Crystal & Space group & System & Theory & d_max from Mo to its first coordination shell [Å] & Average transverse strain [%] \\
\hline
Ti2MoFe & P2/m & uniaxial strain ε = -2% along [001] & PBE & 3.099 & 0.640 \\
WMo3S8 & Imm2 & -3% uniaxial strain along [001] & r2SCAN+D3(BJ) & 2.403 & 0.600 \\